DFT results

| Compound | Space group | Functional | Result | lab value |
|---|---|---|---|---|
| orthorhombic CoPS | Pca2₁ | PBEsol | mean linear thermal expansion at 300 K in the full quasi-harmonic approximation by PBEsol 6.9 10⁻⁶/K; share of the other modes' expansion at 300 K that stiffening modes cancel, by PBEsol 0.0 % | - |
| cinnabar-type HgTe | - | PBEsol, fully quasi-harmonic | mean linear thermal expansion at 300 K in the full quasi-harmonic approximation by PBEsol 29.2 10⁻⁶/K | HgTe (F-43m): linear thermal expansion coefficient 4 10⁻⁶/K |
| orthorhombic BeSiO₃ | Aem2 | PBEsol, fully quasi-harmonic | mean linear thermal expansion at 300 K in the full quasi-harmonic approximation by PBEsol 3.2 10⁻⁶/K | - |
| tetragonal ZrNi₄Al₈ | I4/mmm | PBEsol | mean linear thermal expansion at 300 K in the full quasi-harmonic approximation by PBEsol 11.7 10⁻⁶/K; share of the other modes' expansion at 300 K that stiffening modes cancel, by PBEsol 0.0 % | - |
| cubic Sc₄Pt₇Ga₆ | Im-3m | PBEsol | mean linear thermal expansion at 300 K in the full quasi-harmonic approximation by PBEsol 10.9 10⁻⁶/K; share of the other modes' expansion at 300 K that stiffening modes cancel, by PBEsol 0.0 % | - |
| scheelite LuPO₄ | - | PBEsol, fully quasi-harmonic | mean linear thermal expansion at 300 K in the full quasi-harmonic approximation by PBEsol 7.7 10⁻⁶/K | LuPO4 (zircon, I41/amd): linear thermal expansion coefficient 6.44 10⁻⁶/K (298 to 1273 K, average over axes, high-temperature XRD) |
| tetragonal YRh₂Ge₂ | I4/mmm | PBEsol, fully quasi-harmonic | mean linear thermal expansion at 300 K in the full quasi-harmonic approximation by PBEsol 10.1 10⁻⁶/K | - |
| orthorhombic ScRe₃OsSi₂ | Amm2 | PBEsol | mean linear thermal expansion at 300 K in the full quasi-harmonic approximation by PBEsol 5.7 10⁻⁶/K; share of the other modes' expansion at 300 K that stiffening modes cancel, by PBEsol 0.0 % | - |
| TaNiB | Pnma | PBEsol, fully quasi-harmonic | mean linear thermal expansion at 300 K in the full quasi-harmonic approximation by PBEsol 6.5 10⁻⁶/K | - |
| cubic Co₂BeSi | Fm-3m | PBEsol, fully quasi-harmonic | mean linear thermal expansion at 300 K in the full quasi-harmonic approximation by PBEsol 9.1 10⁻⁶/K | - |
| monoclinic SrSnSiO₅ | C2/c | PBEsol, fully quasi-harmonic | mean linear thermal expansion at 300 K in the full quasi-harmonic approximation by PBEsol 4.9 10⁻⁶/K | - |
| hexagonal NaHg₂O₂I | P6₂22 | PBEsol, fully quasi-harmonic | mean linear thermal expansion at 300 K in the full quasi-harmonic approximation by PBEsol 26.5 10⁻⁶/K | - |
| tetragonal Li₄NF | I4₁/a | PBEsol | mean linear thermal expansion at 300 K in the full quasi-harmonic approximation by PBEsol 17.2 10⁻⁶/K; share of the other modes' expansion at 300 K that stiffening modes cancel, by PBEsol 14 % | - |
| YAlTeO6 | P312 | PBEsol, fully quasi-harmonic | mean linear thermal expansion at 300 K in the full quasi-harmonic approximation by PBEsol 5.2 10⁻⁶/K | - |
| Li3Ru6Zn2P6 | I4/mmm | PBEsol | mean linear thermal expansion at 300 K in the full quasi-harmonic approximation by PBEsol 9.9 10⁻⁶/K; share of the other modes' expansion at 300 K that stiffening modes cancel, by PBEsol 0.0 % | - |
| Rb2NiBr6 | Fm-3m | PBEsol | mean linear thermal expansion at 300 K in the full quasi-harmonic approximation by PBEsol 109.9 10⁻⁶/K; share of the positive part of the expansion at 300 K that modes with a negative Grüneisen parameter cancel, by PBEsol 0.0 % | - |